According to DFT-r2SCAN, OsTiGe in Ima2, #46 (r2SCAN structure, axes c < a < b) has a ballistic conductance per area (across the (111) plane) of 0.166 ×10¹⁵ S/m².
At the r2SCAN + spin-orbit coupling level, Zn₇Ta₆ in R3̄m, #166 (r2SCAN structure) shows a ballistic conductance per area (across the (0001) plane) of 0.273 ×10¹⁵ S/m², a ballistic conductance per area (across the (10-10) plane) of 0.195 ×10¹⁵ S/m², a ballistic conductance per area (across the (11-20) plane) of 0.194 ×10¹⁵ S/m² and a ballistic conductance per area (across the (10-11) plane) of 0.199 ×10¹⁵ S/m².
At the DFT-r2SCAN level, Heusler InPd₂Lu (r2SCAN structure) shows a ballistic conductance per area (across the (001) plane) of 0.700 ×10¹⁵ S/m², a ballistic conductance per area (across the (110) plane) of 0.745 ×10¹⁵ S/m² and a ballistic conductance per area (across the (111) plane) of 0.788 ×10¹⁵ S/m².
At the LAK level, Sn₄Sr in Cmcm, #63 (r2SCAN structure, axes a < c < b) shows a ballistic conductance per area (across the (001) plane) of 0.462 ×10¹⁵ S/m², a ballistic conductance per area (across the (100) plane) of 0.583 ×10¹⁵ S/m², a ballistic conductance per area (across the (010) plane) of 0.477 ×10¹⁵ S/m², a ballistic conductance per area (across the (110) plane) of 0.572 ×10¹⁵ S/m², a ballistic conductance per area (across the (101) plane) of 0.549 ×10¹⁵ S/m² and a ballistic conductance per area (across the (011) plane) of 0.459 ×10¹⁵ S/m².
According to DFT-PBEsol, CuLuAs₂ in P4/nmm, #129 (r2SCAN structure) has a ballistic conductance per area (across the (001) plane) of 0.112 ×10¹⁵ S/m², a ballistic conductance per area (across the (100) plane) of 0.526 ×10¹⁵ S/m², a ballistic conductance per area (across the (110) plane) of 0.456 ×10¹⁵ S/m², a ballistic conductance per area (across the (101) plane) of 0.492 ×10¹⁵ S/m² and a ballistic conductance per area (across the (111) plane) of 0.441 ×10¹⁵ S/m².
According to DFT-r2SCAN, TaPtTe5 in Cmcm (r2SCAN structure, axes a < b < c) (remark: without dispersion, so weakly bound layers or chains may lie too far apart) has a ballistic conductance per area (across the (111) plane) of 0.244 ×10¹⁵ S/m².
According to TASK, nickeline (NiAs) in P63/mmc (remark: not checked against measurements; the lattice has imaginary phonons at 295 K in one or more functionals) has a ballistic conductance per area (across the (0001) plane) of 0.991 ×10¹⁵ S/m², a ballistic conductance per area (across the (10-10) plane) of 0.847 ×10¹⁵ S/m², a ballistic conductance per area (across the (11-20) plane) of 0.872 ×10¹⁵ S/m², a ballistic conductance per area (across the (10-11) plane) of 0.867 ×10¹⁵ S/m² and a ballistic conductance per area (mean over all planes) of 0.875 ×10¹⁵ S/m².
According to LAK, NiNbB in Cmcm, #63 (r2SCAN structure, axes c < a < b) has a ballistic conductance per area (across the (001) plane) of 0.502 ×10¹⁵ S/m², a ballistic conductance per area (across the (100) plane) of 0.545 ×10¹⁵ S/m², a ballistic conductance per area (across the (010) plane) of 0.274 ×10¹⁵ S/m², a ballistic conductance per area (across the (110) plane) of 0.537 ×10¹⁵ S/m², a ballistic conductance per area (across the (101) plane) of 0.517 ×10¹⁵ S/m² and a ballistic conductance per area (across the (011) plane) of 0.492 ×10¹⁵ S/m².